First-principles data

Crystal  Space group  Case  Method  Result
ZrPtSe₂Te₂  Cm, No. 8  -  SCAN+rVV10  average volume per atom 25.7 A^3/atom
Mg₂BrI₃  Pm, No. 6  +3% uniaxial strain along [010]  r2SCAN+rVV10  E(ε) − E(0) 3.903 meV/atom; uniaxial normal stress (compression negative) 1.275 GPa
Hf₃Ag  P4/mmm, No. 123  -  HSE06  lowest Γ-point phonon frequency excluding acoustic modes (imaginary reported as negative) 86.07 cm^-1
NaSbS  P2₁/m, No. 11  -  MACE-MPA-0 (machine-learned potential)  isotropic shear modulus μ (Hill approximation) 8.57 GPa; VRH-averaged elastic modulus E 22.30 GPa; isotropic Poisson ratio (VRH) 0.301; polycrystalline longitudinal sound velocity 3.019 km s⁻¹; transverse elastic wave velocity in the polycrystal 1.612 km s⁻¹; ΘD (elastic) 173.2 K